Computed values

Calculations on an In atom (neighbours O at 2.06, 2.11, 2.13, 2.20, 2.26 and 2.39 Å; nearest metal In at 3.07 Å; 5.12 Å from the defect) at an O vacancy (charge +1; the missing O was bonded to 1 In, 1 Ga and 2 Zn; nearest metals Ga at 1.8 Å, Zn at 2.1 Å, Zn at 2.5 Å, In at 2.6 Å and Ga at 3.5 Å) in amorphous InGaZnO4 (cooled at 3 K/ps) with LAK on r2SCAN geometries (remark: a learned potential made the glass; it may ionize in a larger cell; this form is never the stable one in HSE06) yield a s-channel spin population in the atom's projector augmented-wave sphere of 0.003 electrons, an α minus β p-electron population in the atom's PAW sphere of 0.002 electrons and a d-orbital spin population in the atom's PAW sphere of 0.001 electrons.